DFT results

corundum (alumina), Mg-for-Al substitution, charge 0, spin 1/2, about C1 symmetry, nucleus: O with 4 Al at 1.88 to 2.04 Å, 2.46 Å from the atom with the most spin; r²SCAN on HSE06 geometries; ¹⁷O quadrupolar coupling constant CQ: -1.55 MHz; ∫(ρ↑ − ρ↓) dV over the atom's Voronoi cell: 0.190 electrons
a-Si3N4 with 4.3 NH2/nm² and 4.3 NH/nm², Cl atom (bonded to Cl, and to N of the surface) of intact adsorbed Cl2, adsorption density 0.86 nm⁻²; HSE06 ΔSCF on r²SCAN+rVV10 geometries (remark: its lab check passed, but had no case like this; one small patch, and a learned potential made the glass; the surface is metastable, as it has a lower form; less sure, as electrons probably drifted into a level that the hole pulls down); binding energy Eb of the chlorine 2p3/2 level with respect to the vacuum level of the surface without adsorbates (calibrated to one measured line): 203.88 eV
the reactant complex of the gas-phase reaction Ru(C6H6) + Si(OH)(NH2)3 → RuH(OSi(NH2)3)(C6H6), triplet; second reactant: a molecular model of a silanol on nitride; surface modeled: silicon nitride; ωB97X-D3(BJ) (ωB97X-V for some structures); entropy relative to the separated reactants at 298 K and 1 bar: -167.9 J/(mol K)
the aqueous cleavage of the Zn-O bond of Zn(OH)(H2O)2-OSn(OH)3 (a cluster model of an oxide of In, Ga, Zn or Sn, such as IGZO or ITO) by HF with H3O⁺, 3 further explicit waters, etchant at 1 mol/L, its parts already together, a path on which the metal first binds the new group; PBE0-D3(BJ)/SMD//B3LYP-D4 (remark: this method missed its lab check; includes the metal's uptake of water; the metal may hold too few waters; forms with a further bridge, which can be much lower, were left out); ΔG of the reactant complex vs. separated reactants (25 °C): -113.1 kJ mol⁻¹; first transition-state free energy referenced to the reactants at infinite separation (zinc–fluorine bond formation, 25 °C): -104.2 kJ mol⁻¹; free-energy difference at 25 °C (first intermediate, with the bond intact and a non-water entering group attached to the metal, minus separated reactants): -119.7 kJ mol⁻¹; Gibbs free energy of the second transition state (H transfer) relative to the separated reactants at 25 °C: -102.9 kJ mol⁻¹; G(INT2) − G(separated reactants) at 25 °C (bond intact, new non-aqua ligand on the metal): -113.3 kJ mol⁻¹; G(product complex) − G(separated reactants) at 25 °C: -109.3 kJ mol⁻¹
Ti_B defect in a freestanding h-BN monolayer; r²SCAN+rVV10 with spin–orbit coupling (remark: the conduction band edge is a weakly bound state; such values missed their lab check); trap depth Ec − Et (1+/0): 4.08 eV
amorphous InZnO_x (In/Zn = 5/1), In atom (bonded to 6 O at 2.06 to 2.33 Å), non-defective cell, melt-quench realization 2; r2SCAN meta-GGA (remark: such values missed their lab check, which had only other elements; a learned potential made the glass); quadrupole coupling constant C_Q of ¹¹⁵In: 220 MHz; ηQ: 0.89
reaction CH2N(CH2)CHCH* → CH2NCH2* + C2H2* on Ni-terminated δ-Ni2Si(100) (axes b < a < c); harmonic transition-state theory on optB88-vdW//rev-vdW-DF2 (remark: the same calculation in rev-vdW-DF2 missed its lab check on barriers); log10 of the rate constant of the forward reaction in s⁻¹ at 200 °C: 3.8; log10 of the rate constant of the forward reaction in s⁻¹ at 300 °C: 5.6; log10 of the rate constant of the forward reaction in s⁻¹ at 400 °C: 6.9; log10 kb (s⁻¹ per site, unit coverages) at 300 °C: 4.5
reaction FeI2(CO)(g) + e⁻ → FeI2⁻(g) + CO⁺(g) + e⁻; r²SCAN-D4//ωB97X-D3(BJ) (remark: not checked against measurements); thermochemical onset at 0 K: 12.36 eV
MoOI2 adsorbate on the silicon-terminated (112) face of tetragonal-phase MoSi2; rev-vdW-DF2 (remark: some starts fell apart, so it may be short-lived); Mo–O bond length in the adsorbate: 2.07 Å
a stack of amorphous Al2O3 between Ru(0001) electrodes, interface 2; DFT (PBEsol) (remark: one small model of the interface; the same calculation in HSE06 failed its lab check on electron barriers); hole barrier height from the Fermi level to the oxide VBM: 2.41 eV
a 6-atom Sb cluster on a free monolayer of MoS2, with one top S in 16 missing, lowest form found, unreacted with the surface; HSE06+D3(BJ)//r²SCAN+rVV10 (remark: the same calculation in r2SCAN+rVV10 missed its lab check); cohesive energy per atom of the adsorbed cluster, including its bonding to the surface, vs. free atoms (positive = bound): 2.97 eV
CHCHC adsorbed on Si-terminated ZrSi2(021) (axes c < a < b); rev-vdW-DF2 (remark: this method missed its lab check); formation energy ΔEf with respect to gaseous CH4 and H2: 2.86 eV
polar orthorhombic (Pca21) Hf0.5Zr0.5O2 with La on 6.25% of the cation sites and compensating vacancies on 1.56% of the O sites, coherently strained (111) film, -3% biaxial, disorder represented by one Hf15Zr15La2O63 quasirandom cell, single ferroelectric domain, 1-axis long, 3-axis parallel to the fluorite-referenced polarization; DFT-LDA (remark: not checked against measurements); elastic stiffness C11: 415 GPa; elastic stiffness C22: 388 GPa; elastic stiffness C33: 386 GPa; elastic stiffness C23: 140 GPa; elastic stiffness C13: 166 GPa; elastic stiffness C12: 187 GPa
SnO2 (rutile, P4₂/mnm, clean (110) surface), reaction Sn(acac)* + Hacac(g) → Sn(acac)2* + H* (on O) at a top Sn atom (originally bonded to 5 O), cell area 1.29 nm²; rev-vdW-DF2//r²SCAN+rVV10 (remark: not checked against measurements; a state may be metastable; sensitive to the slab's thickness); reaction energy for uptake of the ligand: -0.15 eV
C at the Rh(111)/TaN(0001) coincidence interface with N-terminated WC-type TaN, interfacial solute density of one atom per 1.00 nm², 16:13 surface cells in coincidence at 13.9°, TaN side strained by 1.5% and 1.5%; r2SCAN meta-GGA (remark: this method missed its lab check; an idealized interface, with no sites tried inside the TaN; the host has moments that may be an artifact; the fracture surfaces are metastable); Rice-Wang ΔW_sep per solute, solute retained on the cleaved Rh surface (< 0 embrittling): -0.51 eV; W_sep(segregated) − W_sep(clean), solute on the Rh free surface: -0.08 J m⁻²
Co→Al substitution (Co in place of Al) at the Σ3 (111)[1-10] symmetric tilt GB in CsCl-structure NiAl, most compressed Al substitutional site, solute coverage 1/0.57 nm⁻²; r2SCAN meta-GGA (remark: not checked against measurements); segregation energy E_seg (zero: solute substituting in bulk NiAl, negative: bound): -0.07 eV